{"formula": "kermesite (Sb2OS2)", "sg": "P-1", "xc": "hybrid DFT (HSE06)", "calculated band gap E_g [eV]": 1.96}
{"formula": "Nb₂B", "sg": "I4/m, #87", "xc": "phonons alone in r2SCAN, at 300 K", "conduction-electron mean free path at 300 K calculated with r2SCAN plus any correction for spin-orbit interaction [nm]": 4.7, "ρ_ph(300 K) [micro-ohm cm]": 29.05}
{"formula": "perovskite VTbO₃", "sg": "Pnma, #62", "xc": "r2SCAN+U", "shear modulus G [GPa]": 94}
{"formula": "Al₂AuY", "sg": "Cmcm, #63", "xc": "DFT (r2SCAN)", "density ρ [g/cc]": 7.31, "E_compound − E_competing phases [meV per atom]": 16, "cohesive energy [eV/atom]": 4.41, "DOS at E_F [per eV per atom]": 0.26}
{"formula": "Mn3FeS6", "sg": "P1", "xc": "DFT (r2SCAN)", "shear modulus G [GPa]": 21, "Young's modulus [GPa]": 58}
{"formula": "Ni₃LaGe₂", "sg": "P6₃/mmc, #194", "xc": "DFT (r2SCAN)", "heat of formation [eV/atom]": -0.58}
{"formula": "GaZr₃C₄", "sg": "Pm-3m, #221", "xc": "r2SCAN, from the optical spectrum", "Drude plasma frequency [eV]": 4.82}
{"formula": "VFe4Co", "sg": "P4/mmm", "xc": "DFT (r2SCAN)", "net magnetic moment μ [μ_B/atom]": 1.74}
{"formula": "(1 0 2)-oriented chalcopyrite SnMgAs₂ surface", "xc": "r2SCAN+rVV10", "surface energy σ [J/m2]": 0.79}
{"formula": "Cu₂SiTe₃", "sg": "Cc, #9", "case": "temperature: 600, bands: hse06, carriers: holes, doping: 19", "xc": "phonons at Γ and the response to a field (r2SCAN+rVV10)", "static dielectric constant ε_s (AMSET input)": 15.6, "effective phonon energy for polar optical scattering [meV]": 28}
{"formula": "Fe₃O₈", "sg": "R-3m, #166", "xc": "hybrid DFT (HSE06)", "largest local moment [μB]": 3.92, "magnetic polarization J [T]": 0.59, "energetic preference for ferromagnetism over the lowest-lying alternative ordering [meV per magnetic atom]": -153}
{"formula": "SnIn₂Na₃", "sg": "P2₁/m, #11", "xc": "DFT (r2SCAN)", "net magnetic moment μ [μ_B/atom]": 0.00}